Q: What does r2SCAN meta-GGA give for NiCo3Rh2Ti2 (space group Fmmm)?
A: The density is 9.177 g/cm³, the mean distance to the nearest neighbour is 2.569 Å, the lattice constant a is 7.217 Å, the lattice constant b is 7.315 Å, the lattice constant c is 7.363 Å and the mean distance from Co to its 12 nearest neighbours is 2.580 Å.

Q: What does DFT (PBEsol) give for Ca2Hg2SiGe (space group P-6m2)?
A: The density is 6.985 g/cm³, the mean distance to the nearest neighbour is 2.803 Å, the lattice constant a is 4.461 Å, the lattice constant c is 8.029 Å and the mean distance from the Hg site to its 3 nearest neighbours is 2.576 Å.

Task: estimate the r2SCAN meta-GGA result for NbTaY2Se8 (space group C2).
Answer: density 6.011 g/cm³, mean distance to the nearest neighbour 2.571 Å, lattice constant a 8.180 Å, lattice constant b 14.17 Å, lattice constant c 6.426 Å and β of the conventional cell 126.5 °

Q: What does r2SCAN meta-GGA give for AlScBiLaO6 (space group R3)?
A: The density is 7.071 g/cm³, the mean distance to the nearest neighbour is 2.028 Å, the lattice constant a is 5.595 Å, the lattice constant c is 13.41 Å and the mean distance from the Sc site to its 6 nearest neighbours is 2.090 Å.

Task: estimate the r2SCAN meta-GGA result for Ga3AlN4 (space group P-43m).
Answer: density 5.427 g/cm³, mean distance to the nearest neighbour 1.914 Å, lattice constant a 4.472 Å, mean distance from Al to its 4 nearest neighbours 1.892 Å and mean distance from Ga to its 4 nearest neighbours 1.951 Å

Task: estimate the r2SCAN meta-GGA result for PtMoNbTi (space group F-43m).
Answer: density 11.16 g/cm³, mean distance to the nearest neighbour 2.753 Å, lattice constant a 6.357 Å and mean distance from the Pt site to its 8 nearest neighbours 2.753 Å

Q: What does DFT (PBEsol) give for HfSnSi2O8 (space group Cmm2)?
A: The density is 6.681 g/cm³, the mean distance to the nearest neighbour is 1.835 Å, the lattice constant a is 6.313 Å, the lattice constant b is 6.368 Å, the lattice constant c is 5.952 Å and the mean distance from the Hf site to its 6 nearest neighbours is 2.047 Å.

Task: estimate the HSE06 hybrid DFT result for VRbI3 (space group P6_3/mmc) (remark: not the ground state).
Answer: density 4.281 g/cm³, mean distance to the nearest neighbour 3.105 Å, lattice constant a 8.145 Å, lattice constant c 6.983 Å and mean distance from the Rb site to its 12 nearest neighbours 4.165 Å

Q: What does r2SCAN meta-GGA give for K3O4F (space group I4/mmm)?
A: The density is 2.414 g/cm³, the mean distance to the nearest neighbour is 1.965 Å, the lattice constant a is 3.827 Å, the lattice constant c is 18.82 Å and the mean distance from the K site to its first shell of neighbours is 2.762 Å.

Q: What does r2SCAN meta-GGA give for HfAgGa (space group P-6m2)?
A: The density is 11.05 g/cm³, the mean distance to the nearest neighbour is 2.722 Å, the lattice constant a is 4.468 Å, the lattice constant c is 3.095 Å and the mean distance from the Ag site to its 3 nearest neighbours is 2.579 Å.

Q: What does r²SCAN+D3(BJ) give for Re3S3SeTe2 (space group Cm)?
A: The density is 8.700 g/cm³, the mean distance to the nearest neighbour is 2.449 Å, the lattice constant a is 5.569 Å, the lattice constant b is 10.34 Å, the lattice constant c is 6.786 Å and the β of the conventional cell is 105.0 °.

Q: What does r2SCAN meta-GGA give for PtRh2Ru (space group I4/mmm)?
A: The density is 14.86 g/cm³, the mean distance to the nearest neighbour is 2.702 Å, the lattice constant a is 3.822 Å, the lattice constant c is 7.680 Å and the mean distance from the Ru site to its 12 nearest neighbours is 2.707 Å.

Task: estimate the r2SCAN meta-GGA result for GaSnCsCl6 (space group P312).
Answer: density 2.826 g/cm³, mean distance to the nearest neighbour 2.560 Å, lattice constant a 6.938 Å, lattice constant c 7.527 Å and mean distance from the Sn site to its 6 nearest neighbours 2.846 Å

Task: estimate the r2SCAN meta-GGA result for Co2MnGe (space group Fm-3m) (-4.5% biaxial strain in the (001) plane).
Answer: density 9.197 g/cm³, mean distance to the nearest neighbour 2.438 Å, shortest distance from Co to its first shell of neighbours 2.438 Å, longest distance from Co to its first shell of neighbours 2.438 Å and strain normal to the (001) plane 5.773 %

Q: What does DFT (PBEsol) give for Na2LiN9 (space group C2/m)?
A: The density is 1.864 g/cm³, the mean distance to the nearest neighbour is 1.487 Å, the lattice constant a is 6.088 Å, the lattice constant b is 10.58 Å, the lattice constant c is 5.333 Å and the β of the conventional cell is 111.9 °.

Q: What does r2SCAN meta-GGA give for Zn4CdSSe4 (space group I-4m2)?
A: The density is 5.172 g/cm³, the mean distance to the nearest neighbour is 2.446 Å, the lattice constant a is 4.019 Å, the lattice constant c is 28.69 Å and the mean distance from the Zn site to its 4 nearest neighbours is 2.433 Å.

Task: estimate the r²SCAN+rVV10 result for Zr3S2Se4 (space group P-3m1).
Answer: density 4.889 g/cm³, mean distance to the nearest neighbour 2.650 Å, lattice constant a 3.750 Å, lattice constant c 18.23 Å and mean distance from the Zr site to its 6 nearest neighbours 2.650 Å

Task: estimate the r2SCAN meta-GGA result for Sn2Ag2AuSb (space group R-3m).
Answer: density 8.990 g/cm³, mean distance to the nearest neighbour 2.760 Å, lattice constant a 5.428 Å, lattice constant c 16.76 Å and mean distance from the Ag site to its 8 nearest neighbours 3.060 Å

Q: What does r2SCAN meta-GGA give for Pt3Ru6NbTa2 (space group C2/m)?
A: The density is 15.44 g/cm³, the mean distance to the nearest neighbour is 2.742 Å, the lattice constant a is 9.472 Å, the lattice constant b is 5.542 Å, the lattice constant c is 6.746 Å and the β of the conventional cell is 91.03 °.

Task: estimate the HSE06 hybrid DFT result for TaYBa2O6 (space group C2/m).
Answer: density 7.090 g/cm³, mean distance to the nearest neighbour 2.174 Å, lattice constant a 10.32 Å, lattice constant b 5.961 Å, lattice constant c 5.978 Å and β of the conventional cell 125.3 °

Q: What does r2SCAN meta-GGA give for Ba3SrSbBr5 (space group Imm2)?
A: The density is 4.164 g/cm³, the mean distance to the nearest neighbour is 3.226 Å, the lattice constant a is 4.933 Å, the lattice constant b is 18.55 Å, the mean distance from Sr to its 6 nearest neighbours is 3.211 Å and the mean distance from Ba to its 6 nearest neighbours is 3.355 Å.

Q: What does HSE06 hybrid DFT give for CdAg2GeSe2S2 (space group P1)?
A: The density is 5.181 g/cm³, the mean distance to the nearest neighbour is 2.391 Å, the lattice constant a is 5.951 Å, the lattice constant b is 5.950 Å, the lattice constant c is 6.993 Å and the mean distance from the Ag site to its 4 nearest neighbours is 2.631 Å.

Task: estimate the HSE06 hybrid DFT result for RbIF (space group I4/mmm).
Answer: density 4.093 g/cm³, mean distance to the nearest neighbour 2.667 Å, lattice constant a 4.228 Å, lattice constant c 21.00 Å and mean distance from the Rb site to its 5 nearest neighbours 2.946 Å

Task: estimate the r2SCAN meta-GGA result for RuWMo4 (space group P4/mmm).
Answer: density 12.02 g/cm³, mean distance to the nearest neighbour 2.699 Å, lattice constant a 3.138 Å, lattice constant c 9.388 Å and mean distance from the Mo site to its 14 nearest neighbours 2.892 Å

Task: estimate the r2SCAN meta-GGA result for ZnMgTe2 (space group Pmc2_1).
Answer: density 4.591 g/cm³, mean distance to the nearest neighbour 2.688 Å, lattice constant a 4.427 Å, lattice constant b 7.727 Å, lattice constant c 7.294 Å and mean distance from the Te site to its 4 nearest neighbours 2.727 Å

Q: What does DFT (PBEsol) give for AgIr3Sr2 (space group R-3m)?
A: The density is 12.34 g/cm³, the mean distance to the nearest neighbour is 2.869 Å, the lattice constant a is 5.400 Å, the lattice constant c is 13.75 Å and the mean distance from the Ag site to its 6 nearest neighbours is 2.771 Å.

Task: estimate the r²SCAN+D3(BJ) result for PtSnS3Te (space group P3m1).
Answer: density 6.511 g/cm³, mean distance to the nearest neighbour 2.550 Å, lattice constant a 3.727 Å, lattice constant c 11.40 Å and mean distance from the Sn site to its 6 nearest neighbours 2.590 Å

Q: What does r2SCAN meta-GGA give for Ca2H2O2ClBr (space group P3m1)?
A: The density is 2.872 g/cm³, the mean distance to the nearest neighbour is 1.752 Å, the lattice constant a is 3.898 Å, the lattice constant c is 10.09 Å and the mean distance from the Ca site to its 3 nearest neighbours is 2.338 Å.

Task: estimate the r2SCAN meta-GGA result for Al3Cu3Ir2NiHf3 (space group Imm2).
Answer: density 11.62 g/cm³, mean distance to the nearest neighbour 2.626 Å, lattice constant a 4.396 Å, lattice constant b 13.12 Å, lattice constant c 6.193 Å and mean distance from Ir to its 8 nearest neighbours 2.707 Å

Task: estimate the r2SCAN meta-GGA result for Ag2HfCl6 (space group R-3).
Answer: density 4.460 g/cm³, mean distance to the nearest neighbour 2.494 Å, lattice constant a 6.673 Å, lattice constant c 17.58 Å and mean distance from the Hf site to its 6 nearest neighbours 2.460 Å

Task: estimate the r2SCAN meta-GGA result for ZnZrHfN (space group C2/m).
Answer: density 9.274 g/cm³, mean distance to the nearest neighbour 2.362 Å, lattice constant a 13.73 Å, lattice constant b 3.270 Å, lattice constant c 5.606 Å and β of the conventional cell 96.52 °

Task: estimate the r2SCAN meta-GGA result for La2PdIrAl4 (space group Amm2).
Answer: density 6.679 g/cm³, mean distance to the nearest neighbour 2.673 Å, lattice constant a 7.167 Å, lattice constant b 4.224 Å, lattice constant c 11.24 Å and mean distance from the Al site to its 12 nearest neighbours 3.109 Å